Calculated properties

crystal	space group	case	method	remark	calculated band gap [eV]	expt.
Sr<sub>2</sub>RuGa	R3m	+1.5% biaxial strain in the (0001) plane	M06-SX	-	0.00	-
AgIn<sub>2</sub>SnBi	P3m1	-	HSE06	-	0.00	-
CdZnS2	Pmn21	on the lattice of CdZnSe2	HSE03	-	1.93	-
Zr<sub>2</sub>HfNbSe<sub>8</sub>	C2/m	-	rVV10	-	0.00	-
HfNi<sub>2</sub>Si<sub>2</sub>	I4/mmm	-2% uniaxial strain along [001]	HSE06	-	0.00	-
AlBNSb	Pmm2	-	HISS+SOC	-	0.00	-
ScSi<sub>2</sub>TaO<sub>8</sub>	I-4	-	WC	-	3.51	-
Al3As2Sb	Cmc21	on the lattice of Ga3As2Sb	HSE06	-	1.91	-
Pb3MgSe2Te2	R3m	+2% biaxial strain in the (10-10) plane, other dimensions held	mTASK	-	1.62	-
Li<sub>2</sub>MnSnSe<sub>4</sub>	I-4	+3% biaxial strain in the (001) plane, other dimensions held	BLYP	-	1.34	unstrained Li2MnSnSe4 (orthorhombic): band gap = 2.03 eV
Ti5S2Se6Te2	P3m1	-	optB88-vdW	-	0.00	-
NaGaO2	I-42d	-	HSE06	-	4.53	-
YScInN<sub>3</sub>	Imm2	-	RS-DDH	-	2.02	-
Nb<sub>3</sub>N	P-6m2	on the lattice of Re3N	HSE06	-	0.00	-
BaPdO<sub>3</sub>	P6<sub>3</sub>/mmc	-	HSE06	-	3.15	-
F	R-3m	-	HLE17	doubtful: the result may owe much to the strain of another method's geometry	3.87	-
Mn6N	P-31m	+0.8% biaxial strain in the (0001) plane	TM	doubtful: the cell isn't fully relaxed	0.00	-
SrPtAl	P-62m	-	HSE06	-	0.00	-
Hg2Zn3SeTe4	R3m	on the lattice of Cd2Zn3SeTe4	r²SCAN+rVV10	doubtful: the gap is so narrow that the bands may be crossed or inverted	0.03	-
CaCdAl<sub>4</sub>	F-43m	-	AM05	-	0.00	-
stannite Cu2HgSiTe4	I-42m	+2% biaxial strain in the (110) plane	HSE06	-	0.62	-
InHBr	C2/m	-	AM05	-	1.91	-
AgNi<sub>5</sub>	Cmmm	-	PBEsol+DMFT	-	0.00	-
tetragonal AgInSe<sub>2</sub>	-	+0.5% biaxial strain in the (110) plane	r²SCANh	-	0.98	unstrained AgInSe2 (chalcopyrite, I-42d): band gap = 1.24 eV (300 K)